First-principles data

At the HISS level, the F-decorated N dangling bond at an Si–N–Si site close to the Si<sub>3</sub>N<sub>4</sub>-on-Si(001) interface (0.4 Å into the amorphous Si3N4 from interface 1) (remark: one site in one model; shallow levels aren't counted; a lower structure may be missing; its depth differs with its charge) shows a single stable charge state over the full range of E<sub>F</sub> in the Si gap of 0.00 e.

At the DFT-r2SCAN level, interstitial O near the interfaces of HfO<sub>2</sub> on an interfacial SiO<sub>2</sub> layer on Si(110) (1.1 Å into the amorphous SiO2 from interface 1, the upper (110) face of Si against SiO2, bonded to 2 Si at charge 0, bonded to 2 Si at charge -2) (remark: one site in one model; shallow levels aren't counted; the defect moves or rebonds away from this site) shows a single stable charge state over the full range of E<sub>F</sub> in the Si gap of 0.00 e.

According to TASK, an O vacancy near the interface of SiO2 on Si(111) (3.3 Å into the amorphous SiO2 from interface 1, at a site bonded to 2 Si) (remark: one site in one model; shallow levels aren't counted) has a single stable charge state over the full range of E<sub>F</sub> in the Si gap of 0.00 e.

At the TASK level, a Si monovacancy near the interface between Si<sub>4</sub>O<sub>5</sub>N<sub>2</sub> and Si(001) (5.1 Å into the Si from interface 1, at a site bonded to 4 Si) (remark: one site in one model; shallow levels aren't counted; a nearby site is lower; a lower state of another sort isn't counted) shows a single stable charge state over the full range of E<sub>F</sub> in the Si gap of 0.00 e.

At the DFT-HSE06 level, an Si₂=S• centre in place of the Si₂=N• dangling bond near the interface of Si<sub>2</sub>N<sub>2</sub>O on Si(001) (3.2 Å into the amorphous Si2N2O from interface 2) (remark: one site in one model; shallow levels aren't counted) shows a single stable charge state over the full range of E<sub>F</sub> in the Si gap of 0.00 e.